Simulation summary

Calculations on a surface O atom (bonded to 2 H and Al; donating an H bond to I; 0.1 Å below the adsorbate-free surface's top heavy atom) beside reacted HI (split into I (with no bond to the surface) and H (on O)) on a-Al2O3 (7.2 OH/nm²) (coverage = 0.90/nm2) with PBEsol ΔSCF on r2SCAN+rVV10 geometries (remark: its lab check passed, but had no case like this; one small patch, and a learned potential made the glass; the surface is metastable, as it has a lower form; other products may be lower) yield an O 1s binding energy (referenced to the vacuum level of the adsorbate-free surface, calibrated to one measured line) of 539.29 eV and an O 1s core-level shift with respect to the substrate line of 3.25 eV. With transition-state theory on r2SCAN+rVV10, we obtain for the reaction SiH3CH3(g) → SiH2CH3* + H* (dissociative adsorption) at the two atoms of one dimer (bare Si and bare Si) on Cl/Si(001)-(2×1), Cl-covered everywhere but the reaction site (2.36 nm² simulation cell) (remark: this method missed its lab check on barriers) a log10[k(800 °C)/s⁻¹], starting from the adsorbed state of 11.3 and a log10[k(1000 °C)/s⁻¹], starting from the adsorbed state of 11.5. Calculations on interstitial fluorine in amorphous Ga2O3 (q = -1, μ_3-fluoride, Ga–F = 2.03, 2.06, 2.29 Å) with r²SCAN (remark: a learned potential made the glass) yield a largest harmonic vibrational wavenumber with only the defect atoms free to move of 398 cm⁻¹ and a QTAIM charge of that F atom of -0.82 e. Calculations on a substitutional As impurity at the O site in GaInZnO4 in R3m, no. 160 (substitutional site 3a, first coordination shell 1 × Ga and 3 × Zn, average site-to-neighbour distance 1.98 Å) with DD-RSH-CAM (remark: the host's gap may be too wide; this method missed its lab check) yield a (0/−) charge transition level above the VBM of 3.54 eV and a (0/−) charge transition level below the CBM of 0.93 eV. Calculations on the reaction SiClF2* → SiClF* + F* on Si-terminated tetragonal WSi2(112) with optB88-vdW//rev-vdW-DF2 (remark: the same calculation in rev-vdW-DF2 missed its lab check; the surface itself rearranges) yield an activation barrier relative to the adsorbed reactant of 0.44 eV. Calculations on the gas-phase dissociative electron attachment e⁻ + HfMe2 → HfMe⁻ + CH3 with r2SCAN-D4//ωB97X-D3(BJ) (remark: not checked against measurements; the spin-orbit correction may lower a closed shell slightly too much) yield a thermodynamic threshold energy at 0 K of 2.72 eV. With PBE0-D3(BJ)//ωB97X-D3(BJ), we obtain for the gas-phase dissociative ionization e⁻ + MoCp(CO)2(NO) → MoCp(CO)2 + NO⁺ + 2 e⁻ (remark: not checked against measurements) a thermodynamic threshold energy at 0 K of 13.02 eV. Calculations on Ti(CH3)2(ads) → Ti(CH2)(CH3)(ads) + H(ads) on Si-terminated C54-phase TiSi2(111) with rev-vdW-DF2 (remark: this method missed its lab check) yield an activation barrier relative to the adsorbed reactant of 0.91 eV.